Simulation summary

crystal, symmetry, functional, result
orthorhombic WO3, Pbcm, r²SCAN, E(VB) − E(VB−1) 0.04 eV
triclinic K2Mo(BO3)2, P-1, r2SCAN+U shifted to the HSE06 gap, "calculated absorption onset relative to the band gap 0.19 eV; optical absorption edge at 10 μm⁻¹ (direct transitions only) 3.60 eV; linear absorption coefficient (direct transitions, 589 nm) 3.2 per μm; theoretical maximum power conversion efficiency of a 0.5 μm thick solar cell from direct absorption 13.2 %"
orthorhombic Mg3CrH8, P212121, r²SCAN, shortest Cr–H distance 1.65 Å; shortest Mg–H distance 1.87 Å
monoclinic La3ScMg, C2/m, r²SCAN, single-crystal elastic constant C46 2.8 GPa
double perovskite Ba2ErNbO6, -, r²SCAN, cell volume per atom 14.9 Å³ per atom
hexagonal Y3Mg3PdCuZn, P-6, r²SCAN, N_4d(EF) of Y in states/(eV·Y atom) 1.33; N_4d(EF) of Pd in states/(eV·Pd atom) 0.12; N_3d(EF) of Cu in states/(eV·Cu atom) 0.076; N_3d(EF) of Zn in states/(eV·Zn atom) 0.014
trigonal Sc2MgHf2, P-3m1, r²SCAN, cell volume per atom 23.5 Å³ per atom
rhombohedral Ag3BiS3, R3c, r²SCAN, formation energy -0.22 eV per atom